Calculated properties

Compound & Space group & System & Method & Result \\
\hline
Ba3Ru2O7 & I4/mmm & uniaxial strain ∥ [001]: -2% & PBEsol & cell length a 3.992 angstrom; lattice parameter c 20.89 angstrom; crystal density 7.243 g/cm^3; average nearest-neighbor distance 2.166 angstrom; smallest first-neighbour distance of oxygen 1.986 angstrom; longest O–neighbour distance in the first coordination sphere 1.996 angstrom \\
Na2TeO3 & Pma2 & uniaxial strain ∥ [100]: +0.75% & PBEsol & cell length a 10.67 angstrom; b 4.812 angstrom; lattice parameter c 3.701 angstrom; crystal density 3.871 g/cm^3; average nearest-neighbor distance 2.038 angstrom; smallest first-neighbour distance of sodium 2.299 angstrom \\
ScMnCo & Amm2 & under biaxial strain of -2% in the (100) plane & PBE & cell length a 8.363 angstrom; b 4.777 angstrom; lattice parameter c 8.096 angstrom; crystal density 6.523 g/cm^3; average nearest-neighbor distance 2.487 angstrom; smallest first-neighbour distance of manganese 2.314 angstrom \\
CdZnS2 & P3m1 & - & PBEsol & cell length a 3.937 angstrom; lattice parameter c 6.532 angstrom; crystal density 4.581 g/cm^3; average nearest-neighbor distance 2.373 angstrom; smallest first-neighbour distance of zinc 2.315 angstrom; longest Zn–neighbour distance in the first coordination sphere 2.379 angstrom \\